Simulation summary

Formula; Functional; Remark; Result
loss of one F atom from adsorbed MoF₅ to the surface, forming MoF₄* and F*, on Si-terminated MoSi₂(112) in the tetragonal phase; r²SCAN+rVV10//rev-vdW-DF2; "the same calculation in rev-vdW-DF2 missed its lab check; further bonds break past the saddle"; "activation energy from the adsorbed reactant 0.27 eV; E_a,app (from the gas-phase reactant) -3.14 eV"
bond scission of adsorbed SiH₂CH₃ that gives SiHCH₃* and H* on molybdenum (110); RPBE//rev-vdW-DF2; -; activation energy from the adsorbed reactant 0.07 eV